According to r2SCAN+rVV10, BaGeSe4Zn [#40] has a single-crystal elastic constant C11 of 49.9 GPa, a single-crystal elastic constant C12 of 19.6 GPa, a single-crystal elastic constant C13 of 17.5 GPa, a single-crystal elastic constant C22 of 50.9 GPa, a single-crystal elastic constant C23 of 19.0 GPa and a single-crystal elastic constant C33 of 75.9 GPa.
At the r2SCAN meta-GGA level, YPd5Ge [P4/mmm] shows a single-crystal elastic constant C11 of 207 GPa, a single-crystal elastic constant C12 of 131 GPa, a single-crystal elastic constant C13 of 106 GPa, a single-crystal elastic constant C33 of 223 GPa, a single-crystal elastic constant C44 of 57.4 GPa and a single-crystal elastic constant C66 of 80.7 GPa.
At the r2SCAN+rVV10 level, Mn3Te8V [#166] shows a single-crystal elastic constant C11 of 66.2 GPa, a single-crystal elastic constant C12 of 21.7 GPa, a single-crystal elastic constant C13 of 18.6 GPa, a single-crystal elastic constant C33 of 42.4 GPa, a single-crystal elastic constant C44 of 7.9 GPa and a single-crystal elastic constant C14 of -1.0 GPa.
At the r2SCAN meta-GGA level, Ca2Mg3Pt2 [#12] shows a single-crystal elastic constant C46 of 1.4 GPa.
At the r2SCAN meta-GGA level, Ni3RuTi8 [#123] shows a single-crystal elastic constant C11 of 278 GPa, a single-crystal elastic constant C12 of 94.5 GPa, a single-crystal elastic constant C13 of 114 GPa, a single-crystal elastic constant C33 of 215 GPa, a single-crystal elastic constant C44 of 76.2 GPa and a single-crystal elastic constant C66 of 62.2 GPa.
According to r2SCAN+U, BrCr2O4P [#14] has a single-crystal elastic constant C46 of -5.5 GPa.
At the r2SCAN meta-GGA level, Na2SeO4 (disodium selenate) [#70] shows a single-crystal elastic constant C11 of 78.8 GPa, a single-crystal elastic constant C12 of 25.0 GPa, a single-crystal elastic constant C13 of 29.8 GPa, a single-crystal elastic constant C22 of 69.3 GPa, a single-crystal elastic constant C23 of 13.6 GPa and a single-crystal elastic constant C33 of 114 GPa.
According to r2SCAN meta-GGA, CuLa2Pd [#38] has a single-crystal elastic constant C11 of 80.3 GPa, a single-crystal elastic constant C12 of 45.8 GPa, a single-crystal elastic constant C13 of 55.3 GPa, a single-crystal elastic constant C22 of 75.8 GPa, a single-crystal elastic constant C23 of 49.6 GPa and a single-crystal elastic constant C33 of 67.1 GPa.
At the r2SCAN meta-GGA level, LaN3O3SrTa2 [#1] shows a single-crystal elastic constant C24 of -2.3 GPa, a single-crystal elastic constant C25 of -1.4 GPa, a single-crystal elastic constant C26 of -17.2 GPa, a single-crystal elastic constant C34 of -2.5 GPa, a single-crystal elastic constant C35 of -3.1 GPa and a single-crystal elastic constant C36 of 13.7 GPa.
According to r2SCAN+U, CaWSbO6 [C2/c] has a single-crystal elastic constant C46 of 11.3 GPa.
According to r2SCAN meta-GGA, Cu4Zn [#87] has a single-crystal elastic constant C16 of -32.9 GPa.
At the r2SCAN+rVV10 level, BiHgSb [#11] shows a single-crystal elastic constant C11 of 18.4 GPa, a single-crystal elastic constant C12 of 6.3 GPa, a single-crystal elastic constant C13 of 12.6 GPa, a single-crystal elastic constant C22 of 42.8 GPa, a single-crystal elastic constant C23 of 19.1 GPa and a single-crystal elastic constant C33 of 32.9 GPa.
At the r2SCAN meta-GGA level, TiNiPtZn [I-4m2] shows a single-crystal elastic constant C11 of 224 GPa, a single-crystal elastic constant C12 of 184 GPa, a single-crystal elastic constant C13 of 162 GPa, a single-crystal elastic constant C33 of 289 GPa, a single-crystal elastic constant C44 of 97.5 GPa and a single-crystal elastic constant C66 of 133 GPa.
At the r2SCAN meta-GGA level, Ca2AuN [Cmcm] shows a single-crystal elastic constant C11 of 120 GPa, a single-crystal elastic constant C12 of 34.3 GPa, a single-crystal elastic constant C13 of 31.7 GPa, a single-crystal elastic constant C22 of 112 GPa, a single-crystal elastic constant C23 of 47.9 GPa and a single-crystal elastic constant C33 of 129 GPa.
According to r2SCAN+rVV10, C10H16O10Zn [P-1] has a single-crystal elastic constant C44 of 8.3 GPa, a single-crystal elastic constant C55 of 26.1 GPa, a single-crystal elastic constant C66 of 10.4 GPa, a single-crystal elastic constant C14 of 6.1 GPa, a single-crystal elastic constant C15 of 20.9 GPa and a single-crystal elastic constant C16 of 7.1 GPa.
At the r2SCAN+U level, ZnV2O4 [P1] shows a single-crystal elastic constant C45 of -0.1 GPa, a single-crystal elastic constant C46 of -0.6 GPa and a single-crystal elastic constant C56 of 14.1 GPa.
According to r2SCAN+rVV10, FeNbSe2 [#14] has a single-crystal elastic constant C46 of -20.0 GPa.
At the r2SCAN meta-GGA level, CaMnNb2N4 [Cmcm] shows a single-crystal elastic constant C44 of 92.4 GPa, a single-crystal elastic constant C55 of 108 GPa and a single-crystal elastic constant C66 of 150 GPa.
At the r2SCAN meta-GGA level, LaMg4Y3 [#123] shows a single-crystal elastic constant C11 of 83.9 GPa, a single-crystal elastic constant C12 of 1.6 GPa, a single-crystal elastic constant C13 of 34.5 GPa, a single-crystal elastic constant C33 of 50.8 GPa, a single-crystal elastic constant C44 of 36.6 GPa and a single-crystal elastic constant C66 of 7.9 GPa.
According to r2SCAN meta-GGA, Cu2PdRhSc4 [#166] has a single-crystal elastic constant C11 of 173 GPa, a single-crystal elastic constant C12 of 84.9 GPa, a single-crystal elastic constant C13 of 82.0 GPa, a single-crystal elastic constant C33 of 176 GPa, a single-crystal elastic constant C44 of 42.2 GPa and a single-crystal elastic constant C14 of -4.2 GPa.
At the r2SCAN meta-GGA level, Cu2O(SO4) [C2/m] (remark: elastically unstable) shows a single-crystal elastic constant C44 of 23.0 GPa, a single-crystal elastic constant C55 of 44.9 GPa, a single-crystal elastic constant C66 of 20.8 GPa, a single-crystal elastic constant C15 of 27.9 GPa, a single-crystal elastic constant C25 of 28.6 GPa and a single-crystal elastic constant C35 of 54.8 GPa.
At the r2SCAN+U+rVV10 level, CrF6InSb [#1] shows a single-crystal elastic constant C11 of 23.2 GPa, a single-crystal elastic constant C12 of 15.2 GPa, a single-crystal elastic constant C13 of 14.8 GPa, a single-crystal elastic constant C22 of 51.6 GPa, a single-crystal elastic constant C23 of 25.6 GPa and a single-crystal elastic constant C33 of 43.5 GPa.
According to r2SCAN meta-GGA, AgAlSn [#11] has a single-crystal elastic constant C11 of 114 GPa, a single-crystal elastic constant C12 of 46.3 GPa, a single-crystal elastic constant C13 of 36.9 GPa, a single-crystal elastic constant C22 of 106 GPa, a single-crystal elastic constant C23 of 61.9 GPa and a single-crystal elastic constant C33 of 97.5 GPa.
According to r2SCAN meta-GGA, Ti4GeSi7 [P-1] has a single-crystal elastic constant C24 of -20.4 GPa, a single-crystal elastic constant C25 of 0.1 GPa, a single-crystal elastic constant C26 of 0.0 GPa, a single-crystal elastic constant C34 of -0.6 GPa, a single-crystal elastic constant C35 of 0.0 GPa and a single-crystal elastic constant C36 of -0.1 GPa.